Calculated properties

NH4At (P-43m), O substituting for N, 1 in 8 by DFT (PBEsol) (remark: doubtful) -> net μ_spin per cell 0.407 Bohr magnetons, maximum local spin moment 0.026 Bohr magnetons
Ti2HfMgO7 (C2, monoclinic), Cl_O center (site 1 of 4), 1 in 21 by r2SCAN meta-GGA -> net μ_spin per cell 1 Bohr magnetons, maximum local spin moment 0.537 Bohr magnetons
In4ZnCdO8 (R3m, rhombohedral), neutral V_Zn center, 56-atom cell by DFT (PBEsol) -> net μ_spin per cell 2 Bohr magnetons, maximum local spin moment 0.132 Bohr magnetons
CoFrF3 (P6_3/mmc, hexagonal), neutral V_Co center, 30-atom cell by r2SCAN meta-GGA -> net μ_spin per cell 17 Bohr magnetons, maximum local spin moment 2.910 Bohr magnetons